We ran r²SCAN on trigonal Zr10GaSb6 (P-31m) and found that its CIELAB lightness is 75, its CIELAB a* (+ red, − green) is 2, its CIE b* is 4 and its CIELAB chroma C* is 5.
We ran r²SCAN on orthorhombic Ti3Ni4P4 (Immm) and found that its unscreened intraband plasma energy is 2.77 eV, its smallest principal Drude plasma energy ħω_p is 2.48 eV, its energy of the lowest-lying plasmon is 20.85 eV, its solar-weighted absorptance of an optically thick sample is 47 %, its visible transmittance T_vis at a film thickness of 10 nm is 22 % and its hyperbolic spectral bandwidth Δ(ħω) is 0.00 eV.
We ran r2SCAN shifted to the HSE06 gap with spin–orbit coupling on monoclinic BiGaTe (Cm) and found that its computed offset of the absorption onset above the band gap is 0.02 eV, its energy at which direct absorption first reaches 10 per micrometre is 1.74 eV, its α_direct at λ = 589 nm is 17 per μm and its ideal solar cell efficiency for a 0.5 μm thick absorber with direct absorption only is 28.0 %.
We ran r2SCAN with spin–orbit coupling on orthorhombic CsSr2Br5 (Immm) and found that its spin splitting ΔE_VB is 0.00 meV, its spin-splitting parameter α of the valence band is 0.00 eV Å, its spin splitting of the conduction band is 0.00 meV and its coefficient α of the linear-in-k spin splitting in the conduction band is 0.00 eV Å.
When tetragonal TaNb2V (P4/mmm) is calculated with r²SCAN, the Nb quadrupolar coupling constant C_Q (absolute value) is 5.30 MHz, the highest pure quadrupole resonance frequency of niobium is 0.884 MHz, the electric field gradient V_zz at V is -0.40 ×10²¹ V/m², the η of the EFG at V is 0.00, the V quadrupolar coupling constant C_Q (absolute value) is 0.500 MHz and the highest pure quadrupole resonance frequency of vanadium is 0.107 MHz.
When tetragonal Y5Ag3 (P4/mmm) is calculated with r²SCAN, the max. atomic-sphere spin moment m_s is 0.28 μB.
When monoclinic KGaCr2O8 (C2/m) is calculated with HSE06, the computed bandgap energy is 3.74 eV.
We ran r²SCAN on rhombohedral Ca3RuO6 (R-3) and found that its fractional change in magnetic moment per fractional change in volume is 0.06 and its inverse volume compressibility is 115 GPa.